Computed values

TM predicts that Mg2Ti3AlS8 (R-3m) has a N(E) within ~0.4 eV of EF of 0.488 states/eV per atom, a DOS spin polarization near EF of 80.16 % and a largest atomic spin magnetic moment of 0.790 Bohr magnetons. hybrid DFT (HSE06) predicts that the (110) HfFeIrGa surface (F-43m) (thickness t = 8.7 Å) has a net spin moment of 0.6 μB per atom. PET-OMat-S (machine-learned potential) predicts that the (110) Cd4SnSe5 surface (I4/mmm) (thickness t = 11.4 Å) has a surface energy per unit area of 0.2 J m⁻². hybrid DFT (HSE06) gives Mn2FeSn (F-43m) (remark: doubtful: it includes the strain energy of another functional's geometry) a ΔEf of 0.2 eV/atom. DFT (PBEsol) gives a neutral Ge-on-Se antisite (GeSe) (site 3 of 5) in Ge7SSe5Te (Cm) (42-atom supercell, elemental reference states) an E_f of 1.6 eV. PET-MAD-S 1.6+D3(BJ) (machine-learned potential) predicts that a neutral vacant As site (VAs) in Si3As4 (P-43m) (As-rich case, periodic cell with 28 atoms) has an E_f of 2.5 eV. DFT (r2SCAN) predicts that a film, in (100) orientation, of Li5CuO4 (film thickness ~10 Å, plane indexed on the ordered lattice) has a conduction band minimum below the vacuum level of 3.1 eV. DFT (r2SCAN) gives a neutral H vacancy in NaCaIrH6 (F-43m) (72-atom cell) a mean outward relaxation of the nearest neighbours around the defect of 0.003 angstrom and a largest displacement magnitude among host-lattice atoms of 0.038 angstrom. DFT-LDA gives the (10-10) Fe7Co2 surface (P-3m1) (thickness t = 10.3 Å) a net spin moment of 2.3 μB per atom. PET-MAD-S 1.6 (machine-learned potential) gives CaPtGa (P-6m2) a stiffness matrix element C44 of 27.16 GPa, a Poisson's ratio (Hill) of 0.342, a vL (polycrystal) of 3.646 km/s, a speed of sound (shear waves, polycrystal) of 1.786 km/s and a Debye characteristic temperature from elastic data of 213.7 K. DFT (PBEsol) gives Fe substituting for Cr in TiCr (P63/mmc) (1 in 18) a substitution energy of -0.9 eV. DFT (r2SCAN) gives Br substituting for Cl (18-fold site) in Ba7F12Cl2 (P-6) (1 in 4) a unit-cell edge length a of 10.65 angstrom, a c-axis lattice parameter of 4.186 angstrom, a doped-site bond distance d_avg, averaged over the 18 nearest neighbours of 3.530 angstrom and a relative change in mean atomic volume of 0.732 %. hybrid DFT (HSE06) gives the (010) surface of Zn3SSe2 (Cc) (11.8 Å film) a conduction band minimum below the vacuum level of 3.5 eV. r2SCAN+rVV10 predicts that an ultrathin sheet of MgPbBr4 (P2/m) (1L) has a calculated direct gap Eg,dir of 4.119 eV. DFT (r2SCAN) gives a Hg atom occupying an Al lattice site (HgAl) (site 2 of 2) in In4Al2P3As3 (R3) (substitution level 1/4) a unit-cell edge length a of 7.153 angstrom, a c-axis lattice parameter of 20.69 angstrom, a doped-site bond distance d_avg, averaged over the 4 nearest neighbours of 2.596 angstrom and a relative change in mean atomic volume of 1.532 %. DFT-LDA predicts that the (010) surface of Sc6Zn5Sn (Cmmm) (7.1 Å film) has a N(E) within ~0.2 eV of EF of 1.011 states/eV per atom.